the aqueous equilibrium [Ni(H2O)6]²⁺ + CHO2⁻ ⇌ [Ni(CHO2)(H2O)5]⁺ + H2O, ligand, in any protonation state: formate by LC-ωPBE-D3(BJ)/SMD//B3LYP-D4 with no outer waters (remark: the same calculation in ωB97M-V/SMD missed its lab check; the method's mean absolute error on like measurements is 8.8 log units) => log10 of the binding constant at 25 °C 7.1
Si in Fd3̄m, #227, substitutional Ga on the Si site at the interstitial-type Frank partial dislocation, Burgers vector 1/3⟨111⟩, line along ⟨110⟩, fault plane (111), core structure: 5/7 ring, with every atom fourfold, one defect per 15.4 Å of line by DFT-r2SCAN (remark: not checked against measurements) => transition level above the bulk valence band (0/-1, at the core) 0.29 eV
(101)-oriented α-cristobalite SiO₂ with a single-silanol surface concentration of 4.9 × 10¹⁴ cm⁻², O atom (in C3H9O3Si; bonded to C and O; accepting an H bond from O) of the adsorbed product of the step O-SiMe3* + O3 → O-SiMe2(CH2-OOOH)* (earlier: SiMe3(NMe2) binds at O-H and loses NMe2 as HNMe2), surface coverage 0.61 nm⁻² by r2SCAN ΔSCF on r2SCAN+rVV10 geometries (remark: its lab check passed, but had no case like this; the product may have lower forms) => core-level O 1s binding energy (from the vacuum level of the adsorbate-free surface, calibrated to one measured line) 539.52 eV, core-level O 1s binding-energy shift (relative to the substrate's own line) 1.55 eV, initial-state part of the O 1s shift (relative to the substrate's own line) 1.92 eV, final-state (screening) part of the O 1s shift (relative to the substrate's own line) -0.37 eV
isolated system of one neutral fluorine atom and one neutral thallium atom, lowest-lying state found, central collision (b = 0), energy in the centre-of-mass frame by scalar-relativistic PBE0 (remark: not checked against measurements; lacks spin-orbit coupling, which matters here) => distance of closest approach (at 1 eV) 1.544 Å, distance of closest approach (at 3 eV) 1.495 Å, distance of closest approach (at 10 eV) 1.378 Å, distance of closest approach (at 30 eV) 1.209 Å, distance of closest approach (at 100 eV) 0.967 Å
the fcc Ir(111) / 7 atomic planes of hcp Ti(0001) / fcc Ir(111) junction, listed from the bottom up, matched at 16:13:16 surface cells, strained by up to 1.8%, each crystal's close-packed rows turned from the last one's by 14° then 14°, the two leads twinned by LAK + Landauer transport (remark: the same calculation in r2SCAN missed its lab check on sharp joins of pure metals; an idealized interface) => specific resistance 4.31 fΩ m², mean electron reflection probability 88.9 %, Landauer conductance per area 0.2066 ×10¹⁵ S/m²
gaseous Fe(CO)5, name: pentacarbonyliron by ωB97M-V without VV10//ωB97X-D3(BJ) (remark: not checked against measurements) => mean static electronic polarizability 15.2 Å³
amorphous InGaZnO₄ surface bearing 6.9 OH groups per nm², reaction O-H* + O-SiH3* → (O)2SiH2* + H2 (later ligand exchange; following O-H* + SiH3(NiPr2) → O-SiH3* + HNiPr2; the grafted Si is bonded to one O of the surface), periodic surface cell, 1.16 nm² by r2SCAN+rVV10 (remark: one patch of a glass that a learned potential made) => zero-point correction to the activation barrier -0.08 eV
NH₃-covered Ir(111), cell cross-section 1.03 nm^2 by rev-vdW-DF2 => mean adsorption energy per adsorbate (negative if bound) (1.0 per nm²) -1.30 eV, mean adsorption energy per adsorbate (negative if bound) (1.9 per nm²) -1.20 eV, mean adsorption energy per adsorbate (negative if bound) (2.9 per nm²) -1.11 eV, mean adsorption energy per adsorbate (negative if bound) (3.9 per nm²) -1.04 eV, mean adsorption energy per adsorbate (negative if bound) (4.8 per nm²) -0.88 eV, mean adsorption energy per adsorbate (negative if bound) (5.8 per nm²) -0.79 eV
elementary step CCH₂CH₂CH(O)CHC* + O* → CCHCH₂CH(O)CHC* + OH* on W(110) by rev-vdW-DF2 => C-H distance in the transition state (breaking bond) 1.58 Å, H-O distance in the transition state (forming bond) 1.22 Å, magnitude of the transition state's imaginary frequency (rigid slab) 1321 cm-1, net Bader charge on the adsorbate in the transition state -3.48 e, zero-point correction to the forward barrier -0.13 eV
rutile TiO2 with 4 La for Ti and 2 O vacancies in 8 formula units, lowest arrangement found, stress-free, space group Cc, the ideal rutile cell's axes a ≤ b by PBEsol on r2SCAN+rVV10 geometries (remark: not checked against measurements; the rutile cell is probably only metastable; the rutile cell is partly reconstructed) => mean Born effective charge of O along a -2.50 e, mean Born effective charge of O along b -2.50 e, mean Born effective charge of O along c -2.69 e
reaction Ti(N(CH3)2)3(NH2)(Cp)* → Ti(HN(CH3)2)(N(CH3)2)2Cp(NH)* on N/Ti-terminated TiN(100) by harmonic transition-state theory on r2SCAN+rVV10//rev-vdW-DF2 (remark: the same calculation in rev-vdW-DF2 missed its lab check on barriers; further bonds break past the saddle) => log10 of the forward rate constant in s⁻¹ (200 °C) 1.5, log10 of the forward rate constant in s⁻¹ (300 °C) 4.0, log10 of the forward rate constant in s⁻¹ (400 °C) 5.7, log10 of the backward rate constant in s⁻¹ (300 °C) -5.1
NiSi in Pnma, #62, 0.2 at% Si above stoichiometry by RPBE + transition-state theory with r2SCAN vibrations (remark: the same calculation in r2SCAN missed its lab check on diffusion in compounds; a lower path may exist) => Arrhenius activation energy at 300 °C of the net-transport (not tracer) diffusivity of Ni (along a) 2.02 eV, log10 of the net-transport (not tracer) diffusivity of Ni in cm²/s at 100 °C (along a) -31.1, log10 of the net-transport (not tracer) diffusivity of Ni in cm²/s at 300 °C (along a) -21.6, log10 of the net-transport (not tracer) diffusivity of Ni in cm²/s at 400 °C (along a) -18.9